Simulation summary

- TiNb7 [I4/mmm], (100) surface, 9.2 Å film: HSE06 calculated band gap 0.00 eV [measured: bulk Nb0.875Ti0.125 (alloy, Im-3m): band gap 0 eV (a metal, no gap)]
- AuAg [P-6m2], (11-20) surface, 5.7 Å film: r²SCAN calculated band gap 0.00 eV
- Ca2NiCuSn4 (010) surface [No. 38], 8.7 Å thick film: LDA calculated band gap 0.00 eV
- YNi4ZnSn2 (11-20) surface [No. 166], 10.5 Å thick film: GAM calculated band gap 0.00 eV